DFT results

formula	case	functional	remark	result
the gas-phase ligand exchange SiBr(CH3)3 + Al(CH3)3 → Si(CH3)4 + Al(CH3)2Br	-	ωB97M-V//ωB97X-D3(BJ)	not checked against measurements	ΔH of reaction at 298 K -62.3 kJ/mol; free enthalpy of reaction Δ<sub>r</sub>G at 100 °C and 1 bar -58.1 kJ/mol; free enthalpy of reaction Δ<sub>r</sub>G at 200 °C and 1 bar -57.3 kJ/mol; free enthalpy of reaction Δ<sub>r</sub>G at 300 °C and 1 bar -56.5 kJ/mol; free enthalpy of reaction Δ<sub>r</sub>G at 400 °C and 1 bar -55.7 kJ/mol
interstitial H in amorphous In-W oxide (In:W = 5:1)	165-atom sample no. 2	DD-PBE0	a learned potential made the glass; not checked against measurements	charge transition level ε(+1/-1) below the CBM using the lowest-energy site of each charge state (-1 state restricted to the hydride) -0.37 eV; CTL (+1/-1) depth from the CBM, most stable site at each charge 0.00 eV
In-Ga-Zn oxide (amorphous, 4:2:3 metal atomic ratio)	O atom (bonded to 2 In and 2 Zn; 3.66 Å from the defect) at an O vacancy (charge 0; the missing O was bonded to 2 In and 2 Zn; nearest metals Zn at 1.8 Å, In at 1.9 Å, Zn at 2.1 Å, In at 2.4 Å and Ga at 3.4 Å)	HSE06 on r2SCAN geometries	such values missed their lab check; a learned potential made the glass	¹⁷O NMR quadrupolar coupling parameter C_Q 1.71 MHz
CH<sub>3</sub>CH(CH<sub>3</sub>)NCHCHNC(CH<sub>3</sub>)CH<sub>3</sub> on a NiSi(010) surface terminated by both Ni and Si atoms (indexed with b < a < c)	-	optB88-vdW//rev-vdW-DF2	the same calculation in rev-vdW-DF2 missed its lab check	formation energy E<sub>f</sub> with respect to gaseous CH<sub>4</sub>, NH<sub>3</sub> and H<sub>2</sub> 5.17 eV